Simulation summary

We ran HSE06-D3(BJ)//r²SCAN+rVV10 with a ωB97M-V cluster correction on the etch step (*O)3Si(SH) + HCl(g) → (*O)2SiCl(SH) + *OH (HCl breaking the Si-O back bond) on α-cristobalite SiO2(101) with 4.9 single silanols per nm² (1.63 nm² cell) (remark: not checked against measurements) and found that its adsorption energy ΔE_ads of the unreacted species (more negative = more strongly bound) is -0.43 eV and its E_rxn (product minus isolated reactants) is 0.97 eV.
We ran ωB97M-V//r²SCAN+rVV10 with a CCSD(T) cluster correction on the etch step (*Si)2(*SiH)SiF + HF(g) → (*Si)(*SiH)SiF2 + *SiH (HF breaking the Si-Si back bond) on dimer-reconstructed Si(100)-(2×1) surface with each dimer atom capped by one H (A = 1.18 nm² per surface cell) (remark: not checked against measurements) and found that its adsorption energy E_ads prior to reaction, with negative values for exothermic adsorption is -0.34 eV and its energy change from the separated reactants to the product is -0.79 eV.
We ran HSE06-D3(BJ)//r²SCAN+rVV10 with a ωB97M-V cluster correction on the etch step Cl2(g) → Cl (on the site's neighbour Ge and the site's own Ge) + Cl (on the site's own Ge), with the surface's Ge-Ge parted (the first reaction of Cl2 near the Ge-Si back bond of (*Ge)(*Si)GeCl2; once the site has reacted with 1 Cl2) on (100)-oriented Si0.5Ge0.5 with a 2×1 surface whose dimer atoms each carry one Cl (at a site with one Ge that starts bonded to Cl at 2.18, Cl at 2.27, Si at 2.44 and Ge at 2.52 Å, 1.22 nm² cell) (remark: not checked against measurements; includes the strain of a crowded layer; one random arrangement of the alloy) and found that its adsorption energy ΔE_ads of the unreacted species (more negative = more strongly bound) is -0.17 eV and its E_rxn (product minus isolated reactants) is -1.85 eV.